Computed values

Within r2SCAN+rVV10, trigonal Dy2CBrCl (P3m1, no. 156) is found to have an average volume per atom of 22.5 Å³/atom. Within r²SCAN, tetragonal BaRuRhP2 (I-4m2, no. 119) is found to have an optical absorption per unit volume of a small spherical particle in water between 400 and 700 nm of 16 μm²/μm³ and an optical absorption per unit volume of a small spherical particle in water between 700 and 1350 nm of 5.9 μm²/μm³. Within r²SCAN, monoclinic Ta6C5 (C2/m, no. 12) is found to have a density of electronic states at εF of 0.30 per eV per atom. orthorhombic SrLa2Ag2 (Cmcm, no. 63) was studied in r²SCAN, where its ρλ along the worst axis equals 35.6 ×10⁻¹⁶ Ω m².